Calculated properties

Cu3Sn [P63/mmc], (0001) surface, 8.4 Å film by r²SCAN -> average nearest-neighbor distance 2.600 Å, distance between the top and bottom atomic planes of the slab 6.697 Å, shortest interatomic distance d$_{min}$ 2.554 Å
Ta2NbCN2 [Amm2], (010) surface, 4.6 Å film by GGA-PBEsol -> work function φ 4.2 eV
Ta3CN2 [Amm2], (010) surface, 18.4 Å film by RPBE (remark: doubtful: it includes the strain energy of another functional's geometry) -> surface energy 3.0 J m-2
ordered PbS$_{0.6}$Te$_{0.4}$(11$\bar{2}$0) surface [R$\bar{3}$m], 8.6-Å-thick slab by GGA-PBEsol -> average nearest-neighbor distance 2.821 Å, distance between the top and bottom atomic planes of the slab 7.126 Å, shortest interatomic distance d$_{min}$ 2.722 Å
C14 zirconium dialuminide, neutral missing zirconium atom (VZr), 36-atom supercell by optB88-vdW -> mean density of states in a window of roughly ±0.4 eV centred on E$_{F}$ 0.369 states/eV per atom
TaMnRuAl [F-43m] by GGA-PBEsol (remark: doubtful) -> mean density of states in a window of roughly ±0.4 eV centred on E$_{F}$ 0.758 states/eV per atom, spin polarization near the Fermi level -59.83 %
wolfram(111) surface, 3.6-Å-thick slab by GGA-PBE -> mean density of states in a window of roughly ±0.2 eV centred on E$_{F}$ 1.648 states/eV per atom
1T-TiSSe [P3m1] by rVV10 -> Fermi-level density of states 0.214 states/eV per atom, average electron speed at the Fermi level 2.908 10⁵ m/s
MgCuFeMo(110) surface [P4mm], 5.6-Å-thick slab by GGA-PBEsol -> magnetic moment per atom 0.6 Bohr magnetons per atom
niobium diboride, film, in (11$\bar{2}$0) orientation,, approximately 9 Å thick, with Ta on the outermost Nb sites by GGA-PBEsol -> work function φ 4.9 eV
Mo4Cr4CN7 [P3m1], In substituting for Cr (site 4 of 4), 25% In by GGA-PBE (remark: doubtful) -> mean density of states in a window of roughly ±0.4 eV centred on E$_{F}$ 0.512 states/eV per atom
WMoO6 [Amm2], sheet, 1 layer by rev-vdW-DF2 (remark: doubtful) -> electron affinity 8.8 eV
MoNbS$_{2}$Se$_{2}$ [P$\bar{6}$m2], neutral molybdenum-on-niobium antisite (MoNb), 24-atom supercell by PBE+D3(BJ) (remark: doubtful) -> mean density of states in a window of roughly ±0.4 eV centred on E$_{F}$ 0.343 states/eV per atom
ordered In$_{0.5}$Ga$_{0.5}$Te [R$\bar{3}$m], neutral missing indium atom (VIn), 28-atom supercell, referenced to the pure elements by MACE-MPA-0 (machine-learned potential) -> formation energy E$_{f}$ 0.7 eV
NbZr$_{3}$N$_{4}$ [Cmmm], neutral oxygen interstitial (O$_{\mathrm{i}}$), 32-atom supercell, referenced to the pure elements by SevenNet-l3i5 (machine-learned potential) -> formation energy E$_{f}$ 0.0 eV
iron palladium(11$\bar{2}$0) surface [R$\bar{3}$m], 4.0-Å-thick slab by MACE-MPA-0 (machine-learned potential) -> surface energy 1.6 J m-2
Y$_{4}$LaN$_{5}$(11$\bar{2}$0) surface [R$\bar{3}$m], 7.0-Å-thick slab by HSE06+D3(BJ)-ATM -> computed smallest direct gap 1.646 eV
Zr2Ir [I4/mcm] by optB88-vdW -> atomic volume 20 A^3/atom
AgPTe$_{3}$ [C2/m] by PBE+D3 (remark: doubtful: it relaxed to a cell whose proportions differ from the given one's by over 8%) -> mean density of states in a window of roughly ±0.4 eV centred on E$_{F}$ 0.274 states/eV per atom, highest zone-center phonon frequency of the computed cell 313.9 cm-1
ordered Ge$_{0.5}$Si$_{3.5}$C [Cm] by GGA-PBE -> Ge–neighbour distance averaged over the 4 closest atoms 2.349 Å, C–neighbour distance averaged over the 4 closest atoms 1.984 Å
TiWO$_{4}$(001) surface [P2/c], 4.9-Å-thick slab by GGA-PBE -> ionization energy 5.3 eV
MoSi2C3 [P3m1] by rev-vdW-DF2 -> mean density of states in a window of roughly ±0.4 eV centred on E$_{F}$ 0.274 states/eV per atom
ordered Sn$_{0.0625}$Ge$_{0.0625}$Si$_{0.875}$ [P$\bar{4}$2m] by GGA-PBEsol -> lattice constant a 5.521 Å, lattice constant c 11.04 Å
wurtzite boron nitride(11$\bar{2}$0) surface, 6.4-Å-thick slab by r²SCAN -> electron affinity 2.5 eV [experimental value: BN (cubic, F-43m): electron affinity = -0.3 eV]
ScAlO3 [R3c], (11-20) surface, 7.6 Å film by GGA-PBEsol -> surface energy 1.6 J m-2
ordered Rb$_{0.5}$K$_{0.5}$ZnF$_{3}$ [Fm$\bar{3}$m] by GGA-PBE -> polycrystalline transverse sound velocity 2.812 km/s, θ$_{D}$ from elastic constants 383.8 K
ScNbGa2 [P4/mmm], (110) surface, 8.2 Å film by PW91 (remark: doubtful: it includes the strain energy of another functional's geometry) -> surface energy 1.1 J m-2
ordered Zn$_{0.2}$Cd$_{0.8}$S$_{0.8}$Te$_{0.2}$ [I$\bar{4}$m2] by Stillinger-Weber (force field) -> G$_{Hill}$ 30.23 GPa, VRH Young's modulus 78.15 GPa, elastic stiffness c11 113.7 GPa, elastic stiffness c12 34.24 GPa, elastic stiffness c13 44.30 GPa, elastic stiffness c33 92.69 GPa
3C-germanium carbide, aluminum incorporated on the germanium sublattice (AlGe), 1/16 substitution by PBEsol+D3(BJ) (remark: doubtful: it includes the strain energy of another functional's geometry) -> substitutional energy 0.4 eV
ordered PbS$_{0.5}$Te$_{0.5}$(11$\bar{2}$0) surface [P3m1], 8.6-Å-thick slab by GGA-PBEsol -> average nearest-neighbor distance 2.833 Å, distance between the top and bottom atomic planes of the slab 6.712 Å, shortest interatomic distance d$_{min}$ 2.732 Å
ordered W$_{0.5}$Mo$_{0.5}$Te$_{2}$ [Pmmn] by GGA-PBE (remark: doubtful) -> m$_{e}$* 0.47 m_0
NiFe$_{2}$Ru(110) surface [P4/mmm], 8.4-Å-thick slab by LDA -> magnetic moment per atom 1.6 Bohr magnetons per atom